L21 AlCo2Ta; DFT-PBEsol; bulk modulus 219 GPa
InSe (indium monoselenide) in Pnnm; DFT-r2SCAN; strong-absorption onset (α = 10 μm⁻¹) 1.891 eV; optical reflectivity at a wavelength of 589 nm 35.69 %; index of refraction at 589 nm 3.851; extinction coefficient at 589 nm 0.648; index of refraction at 193 nm 1.592; extinction coefficient at 193 nm 2.065
CsKCAs2 in Cm, 3 + 3 superlattice; DFT-r2SCAN (remark: doubtful); CBM effective mass 1.31 m_e
AlScZr in P3m1, 2 + 2 superlattice; MACE-MPA-0 (machine-learned potential); bulk modulus 81 GPa